{"formula": "a-In–Ga–Zn–O with cation ratio In:Ga:Zn = 1:3:2", "case": "O atom (bonded to 1 In, 2 Ga and 1 Zn; 2.23 Å from the defect) at an O vacancy holding one H (charge -1; as H on metal; the missing O was bonded to 3 Ga and 1 Zn; nearest metals Ga at 2.0 Å, Ga at 2.2 Å, Ga at 2.4 Å, Zn at 2.4 Å and Ga at 3.0 Å)", "xc": "r2SCAN", "remark": "not checked against measurements; a learned potential made the glass; it may ionize in a larger cell; metals trap two of the electrons, and in HSE06 such forms are almost never as stable as charge +1; includes a lasting rearrangement of the glass; without the cell's charged background, about 0.2 eV higher per unit of positive charge; with the core hole its sign may differ", "initial-state O 1s core-level shift (CLS) from the mean O binding energy in the defect-free film [eV]": 0.63, "O 1s BE shift (initial state only, same atom, defective minus pristine) [eV]": 0.00}
{"formula": "a-In-Zn-O (cation ratio In:Zn = 1:5)", "case": "O atom (bonded to 5 Zn; 2.96 Å from the defect) at interstitial H (charge +1; as a hydroxyl; nearest metals Zn at 2.4 Å, Zn at 2.5 Å, Zn at 2.5 Å, Zn at 2.6 Å and Zn at 2.7 Å)", "xc": "r2SCAN", "remark": "not checked against measurements; a learned potential made the glass; includes a lasting rearrangement of the glass; without the cell's charged background, about 0.2 eV higher per unit of positive charge; with the core hole its sign may differ", "initial-state O 1s core-level shift (CLS) from the mean O binding energy in the defect-free film [eV]": 0.22, "O 1s BE shift (initial state only, same atom, defective minus pristine) [eV]": 0.02}
{"formula": "one Ti atom on free-standing monolayer 1H-MoSe2 with a vacancy of one Mo and all its six Se neighbours", "xc": "rev-vdW-DF2 on r2SCAN+rVV10 geometries", "remark": "the same calculation in r2SCAN+rVV10 missed its lab check; may not be converged; the empty opening is metastable", "saddle-point energy for permeation relative to the free atom [eV]": -6.94, "saddle-point energy for permeation through the sheet, relative to an adatom on the pristine sheet [eV]": -4.77}
{"formula": "a-In–Ga–Zn–O with cation ratio In:Ga:Zn = 1:4:1", "case": "O atom (bonded to 2 Ga and 1 Zn at 1.81 to 1.88 Å), no defects, quench #1", "xc": "r2SCAN with semicore states", "remark": "such values missed their lab check; a learned potential made the glass", "oxygen-17 quadrupolar coupling C_Q [MHz]": 4.85}
{"formula": "gas-phase dissociation tBu-amd → (CH3)3CNCNC(CH3)3 + CH3", "case": "parent molecule: the neutral radical of the N,N'-di-tert-butylacetamidinato ligand", "xc": "B2GP-PLYP-D3(BJ)//ωB97X-D3(BJ)", "remark": "not checked against measurements", "bond dissociation energy at 0 K [eV]": 0.35}
{"formula": "amorphous MoO3 with an OH density of 4.1 nm⁻², as a model of native Mo oxide", "case": "reaction HfCl4 → HfCl3* + Cl*, lateral cell area: 1.46 nm²", "xc": "optB88-vdW//r2SCAN+rVV10", "remark": "not checked against measurements; one patch of a glass that a learned potential made", "energy of the adsorbed products relative to the separated reactants [eV]": -1.08}
{"formula": "the aqueous cleavage of the Ge-Si bond of GeH(SiH3)(OH)-SiH3 (a cluster model of SiGe) by OH⁻", "case": "3 further explicit waters, etchant at 1 mol/L, associative path", "xc": "PBE0-D3(BJ)/SMD//B3LYP-D4", "remark": "this method missed its lab check; the change with temperature is unreliable; ωB97M-V's barriers for Ge and SiGe are far above those from measured etch rates", "log₁₀(k_TST/s⁻¹) per bond (80 °C, [etchant] = 1 M)": -1.0}
{"formula": "alpha-Si3N4", "case": "Ce_Si, substitutional on Wyckoff letter c (multiplicity 6), nitrogen coordination number 4, mean neighbour distance 1.74 Å", "xc": "r2SCAN", "remark": "the spin is unsure", "no. of unpaired electrons for defect charge +1": 1, "no. of unpaired electrons for defect charge 0": 0.0, "no. of unpaired electrons for defect charge -1": 1, "no. of unpaired electrons for defect charge -2": 2, "m_loc(Ce), q = +1, PAW-sphere projection [μB]": 0.12, "m_loc(Ce), q = -1, PAW-sphere projection [μB]": 0.96}